{"compound": "1T-VSe2", "space_group": "P-3m1", "system": "La substituting for V, 1 in 9", "method": "rVV10", "energy of substitution [eV]": -0.88}
{"compound": "tetragonal Pt4PdCu4", "space_group": "I4/mmm", "method": "HSE06", "density of electronic states g(E) within roughly 0.2 eV on either side of the Fermi level [states/eV per atom]": 0.382}
{"compound": "trigonal CoPdAu2In", "space_group": "P3m1", "system": "Hg atom occupying an In lattice site, substituted fraction x = 1/6", "method": "HSEsol", "density of electronic states g(E) within roughly 0.4 eV on either side of the Fermi level [states/eV per atom]": 0.360, "cell spin magnetic moment [μB]": 0.050, "largest atomic spin magnetic moment [μB]": 2.174}
{"compound": "orthorhombic Ag2In3Bi(1 1 0) slab", "space_group": "Fmm2", "system": "d_slab = 9.9 Å", "method": "r2SCAN", "specific surface energy [J/m2]": 0.47}